According to r2SCAN, Ca on Hf's site next to a vacancy of O in monoclinic HfO2 in P21/c (charge -2, on the O site with 3 Hf at 2.04 to 2.14 Å) (remark: such values missed their lab check) has an initial-state ΔBE(O 1s) vs. defect-free crystal (single atom at r = 2.3 Å from defect center) of -0.82 eV, an initial-state ΔBE(O 1s) vs. defect-free crystal (single atom at r = 2.4 Å from defect center) of -1.05 eV, an initial-state ΔBE(O 1s) vs. defect-free crystal (single atom at r = 2.5 Å from defect center) of -0.81 eV, an initial-state ΔBE(O 1s) vs. defect-free crystal (single atom at r = 2.6 Å from defect center) of -0.68 eV, an initial-state ΔBE(O 1s) vs. defect-free crystal (single atom at r = 2.9 Å from defect center) of -0.19 eV and an initial-state O 1s core-level shift (CLS) in binding energy vs. pristine bulk, mean over 2 atoms 3.1 Å from the defect centre of -0.26 eV.

According to r2SCAN, the F–Ca complex (F_i–Ca_Zr) in m-zirconia (q = -3) (remark: such values missed their lab check) has an O 1s binding energy shift from the defect-free crystal in the initial-state approximation, for one atom 3.1 Å from the defect centre (lower value of 2 site types at this distance) of -0.85 eV, an O 1s BE(defective) − BE(pristine), initial state only, single atom, higher-valued of 2 kinds of site at 3.1 Å from the defect centre of -0.54 eV, an initial-state ΔBE(O 1s) vs. defect-free crystal (single atom at r = 3.3 Å from defect center) of -0.75 eV, an initial-state ΔBE(O 1s) vs. defect-free crystal (single atom at r = 3.4 Å from defect center) of -0.52 eV, an initial-state ΔBE(O 1s) vs. defect-free crystal (single atom at r = 3.6 Å from defect center) of -0.90 eV and an initial-state ΔBE(O 1s) vs. defect-free crystal (single atom at r = 3.7 Å from defect center) of -0.66 eV.

According to r2SCAN, the Y–Ti complex (Y_Zr–Ti_Hf) in HZO in Pc (-1 charge state, polar o-phase, Hf and Zr ordered on alternate (001) planes) (remark: such values missed their lab check) has an initial-state ΔBE(O 1s) vs. defect-free crystal (single atom at r = 3.9 Å from defect center) of -0.35 eV and an initial-state ΔBE(O 1s) vs. defect-free crystal (single atom at r = 4.0 Å from defect center) of -0.31 eV.